Computed values

We ran B1WC on Al4GaAs2Sb3 (R3m) and found that its calculated largest eigenvalue gap in the neighborhood of the Fermi level is 1.017 eV and its calculated HOMO-LUMO gap is 1.017 eV.
We ran PBEsol on Ni6Fe5Ge (Immm) (remark: without LO-TO splitting) and found that its highest optical phonon frequency at Γ is 292 cm⁻¹.